First-principles data

According to r2SCAN, a Ga atom (bonded to 4 O; 3.29 Å from the defect) at interstitial H (charge -1; as H on metal; nearest metals Zn at 1.9 Å, In at 2.0 Å, In at 2.2 Å, Zn at 3.2 Å and Ga at 3.3 Å) in amorphous In-Ga-Zn oxide (In:Ga:Zn = 5:1:6) (remark: not checked against measurements; a learned potential made the glass; usually not the lowest form at this charge; without the cell's charged background, about 0.2 eV higher per unit of positive charge; with the core hole its sign may differ) has an initial-state Ga 1s binding energy relative to the average for gallium in the defect-free film of 0.01 eV and an initial-state Ga 1s core-level binding energy shift relative to the same atom in the defect-free structure of -0.20 eV.
At the PBEsol level, a single Ir adatom on Ta(110) under 3% of biaxial compression (remark: not checked against measurements) shows a surface migration energy by the hopping mechanism, easiest direction of 0.735 eV.
At the PBEsol on r2SCAN geometries level, slip by [001] on (110) in NiAl in Pm-3m (under 3% tensile strain along the plane's normal, counting the work against that constant stress) (remark: not checked against measurements) shows an unstable stacking-fault energy, also relaxed sideways of 613 mJ/m².
At the ωB97M-V//ωB97X-D3(BJ) level, the gas-phase dissociative ionization e⁻ + AlMe2(NMe3) → AlMe(NMe3)⁺ + CH3 + 2 e⁻ (remark: not checked against measurements) shows a thermodynamic threshold energy at 0 K of 8.22 eV.